crystal & case & method & remark & tungsten 4f7/2 electron binding energy below the Fermi level after calibration against a single experimental peak [eV] & ΔEB(W 4f7/2) relative to the substrate line [eV] & initial-state contribution to the substrate-referenced tungsten 4f7/2 binding-energy shift [eV] & screening component of the substrate-referenced tungsten 4f7/2 binding-energy shift [eV] \\
\hline
pristine tungsten (110) substrate & surface W atom (bonded to 10 W, and to S of the adsorbate; level with the adsorbate-free surface's top heavy atom; one of 2 alike) beside reacted SF6 (split into FS (on W) and 5 × F (on W)), coverage 0.88 per nm² & r2SCAN ΔSCF on r2SCAN+rVV10 geometries & its lab check passed, but had no case like this; other products may be lower & 31.19 & -0.20 & -0.09 & -0.11 \\